MgZn3Se4 (space group P3m1) was studied in GGA-PBEsol, where its elastic constant C13 equals 37.03 GPa, its elastic constant C33 equals 110.0 GPa, its elastic constant C44 equals 18.39 GPa, its Poisson's ratio (Hill average) equals 0.327, its longitudinal speed of sound in a polycrystal equals 4.369 km/s and its transverse speed of sound in a polycrystal equals 2.214 km/s.
Within LDA, MgGe2 (space group R-3m) is found to have an elastic constant C13 of 37.40 GPa, an elastic constant C33 of 88.67 GPa, an elastic constant C44 of 22.81 GPa, a Poisson's ratio (Hill average) of 0.288, a longitudinal speed of sound in a polycrystal of 4.506 km/s and a transverse speed of sound in a polycrystal of 2.460 km/s.
Within GGA-PBEsol, NaLiNb2S4 (space group P-3m1) is found to have an elastic constant C13 of 40.75 GPa, an elastic constant C33 of 141.7 GPa, an elastic constant C44 of 48.51 GPa, a Poisson's ratio (Hill average) of 0.227, a longitudinal speed of sound in a polycrystal of 6.132 km/s and a transverse speed of sound in a polycrystal of 3.642 km/s.
Within r²SCAN, Li2TlAsI6 (space group R-3) is found to have an elastic constant C13 of 6.73 GPa, an elastic constant C33 of 14.57 GPa, an elastic constant C44 of 6.21 GPa, a Poisson's ratio (Hill average) of 0.252, a longitudinal speed of sound in a polycrystal of 2.200 km/s and a transverse speed of sound in a polycrystal of 1.266 km/s.
Ca4AsS2Cl (space group I4/mmm) was studied in r²SCAN, where its elastic constant C13 equals 19.92 GPa, its elastic constant C33 equals 96.22 GPa, its elastic constant C44 equals 29.21 GPa, its Poisson's ratio (Hill average) equals 0.216, its longitudinal speed of sound in a polycrystal equals 5.899 km/s and its transverse speed of sound in a polycrystal equals 3.551 km/s.
Nb2In (space group I4/mmm) was studied in r²SCAN, where its elastic constant C13 equals 95.26 GPa, its elastic constant C33 equals 197.0 GPa, its elastic constant C44 equals 91.46 GPa, its Poisson's ratio (Hill average) equals 0.281, its longitudinal speed of sound in a polycrystal equals 5.260 km/s and its transverse speed of sound in a polycrystal equals 2.902 km/s.
Within GGA-PBEsol, Co3Fe2Pt (space group P3m1) is found to have an elastic constant C13 of 153.5 GPa, an elastic constant C33 of 389.7 GPa, an elastic constant C44 of 44.74 GPa, a largest spin moment on one atom of 2.701 μB, a Poisson's ratio (Hill average) of 0.373 and a longitudinal speed of sound in a polycrystal of 5.220 km/s.
Sr2SI2 (space group R-3m) was studied in LDA, where its elastic constant C13 equals 15.91 GPa, its elastic constant C33 equals 37.26 GPa, its elastic constant C44 equals 12.44 GPa and its Poisson's ratio (Hill average) equals 0.270.